DFT results

- C4H5PO4S (P-1): GW (G₀W₀@r2SCAN) calculated E_g^dir 5.157 eV
- Br5Cs2In (#123): r²SCAN formation energy -1.7 eV atom⁻¹
- LiTiRhSn (F-43m): PBEsol (remark: without LO-TO splitting) highest Γ-point phonon frequency 413 cm^-1
- CFN (#44): r2SCAN+D3(BJ) (remark: doubtful) mean atomic volume 16 Å3/atom
- ordered Ge1.5Si1.5N4 (#174): HSE06 mean atomic volume 11 Å3/atom
- C18H10Cl2N2 (P21/c): SCAN reciprocal of the direction-averaged inverse hole effective mass 3.556 m0
- Sc3HfAg4 (P4/mmm): AM05 electronic density of states near the Fermi level (within about 0.4 eV) 1.100 states/eV per atom
- NiAlCl6 (C2/m), +4.5% biaxial strain in the (100) plane: optPBE-vdW electronic density of states near the Fermi level (within about 0.4 eV) 0.334 states/eV per atom, degree of spin polarisation around E_F 79.49 %, largest on-site spin moment 0.688 μ_B